Calculated properties

Within r2SCAN, Ag at the symmetric [12̄10] tilt grain boundary with (101̄3) boundary plane in hcp Ru (most stable site, one solute atom per 0.67 nm²) is found to have a solute-to-nearest-Ru distance for the Ag solute of 2.77 angstrom, a Bader charge of the Ag solute of -0.10 e and an atomic volume of the Ag solute (Voronoi) of 15.5 Å³.